Cd2Zn2Te3Se [R3m]
functional: r2SCAN
remark: doubtful: it includes the strain energy of another functional's geometry
energy relative to the composition-weighted average of CdZnTe2 and CdZnSe2 in their R3m forms: 35.80 meV per atom